DFT results

HSE06+D3 predicts that a two-dimensional (2D) nanosheet of CaO₄Cl₂ (Ccce) (2 monolayers) has an energy of cleavage of 0.20 J/m².
PBEsol gives ScInZnSe₃ (P2₁/m) a V/N of 24.5 Å^3/atom.